Simulation summary

trigonal InAu2PdCo [P3m1] by HSE06 hybrid DFT => N(E) within ~0.4 eV of E_F 0.367 states/eV per atom, largest single-site spin moment (m_max) 2.155 μ_B
tetragonal Ag3Au12Cr [P4/mmm], neutral silver vacancy (site 1 of 2), supercell of 32 atoms by r2SCAN meta-GGA => N(E) within ~0.4 eV of E_F 0.328 states/eV per atom, spin polarization around the Fermi energy 7.39 %, total magnetic moment per cell 8.934 μ_B, largest single-site spin moment (m_max) 4.005 μ_B